Calculated properties

compound & system & functional & remark & result \\
\hline
bare ruthenium(0001) & TiBr4 adsorbed on a full inhibitor layer of aniline (bound by aniline → C6H6N* + ½ H2; 1.9 per nm²), less one molecule per cell,, 1.57 nm² cell & rev-vdW-DF2//r²SCAN+rVV10 & not checked against measurements; a better pose may have been missed & adsorption energy of the intact molecule, negative when bound -1.14 eV \\
amorphous SiO$_{2}$ with 4.1 OH/nm² & reaction O-[C5H10F3Si]* + HfCl4 → O-HfCl3* + [C5H10F3Si]Cl at a full inhibitor layer of (dimethylamino)dimethyl(3,3,3-trifluoropropyl)silane (bound by SiMe2(C2H4CF3)(NMe2) + H* → SiC5H10F3* + C2H7N; 2.1 per nm²), 1.45 nm² cell, gas at 10 Pa & transition-state theory on rev-vdW-DF2//r²SCAN+rVV10 & not checked against measurements; one patch of a glass that a learned potential made; the slab has a lower form; with estimated vibrations & log₁₀ of the net reaction rate per surface site (s⁻¹) at 150 °C, side reactions ignored -19.5; log₁₀ of the net reaction rate per surface site (s⁻¹) at 250 °C, side reactions ignored -15.8; log₁₀ of the net reaction rate per surface site (s⁻¹) at 350 °C, side reactions ignored -13.3 \\
clean TiN(100) & bis(ethylcyclopentadienyl)ruthenium adsorbed on a full inhibitor layer of 1,3-diisopropylimidazol-2-ylidene (bound by IiPr → C9H15N2* + ½ H2; 1.7 per nm²), 1.78 nm² cell & rev-vdW-DF2//r²SCAN+rVV10 & not checked against measurements & adsorption energy of the intact molecule, negative when bound -0.82 eV \\
bare cobalt(0001) & reaction [C4H7O]* + Hf(NMe2)4 → NMe2* + [C4H7O]Hf(NMe2)3* (Hf(NMe2)4 = tetrakis(dimethylamido)hafnium) at a full inhibitor layer of butanal (bound by butanal → C4H7O* + ½ H2; 6.1 per nm²), less one molecule per cell,, 1.47 nm² cell & rev-vdW-DF2//r²SCAN+rVV10 & not checked against measurements; from a constrained structure, not a true saddle; the reference layer relaxed to a lower form & ΔE‡ relative to the separated reactants 3.44 eV; barrier height measured from the adsorbed state 3.99 eV \\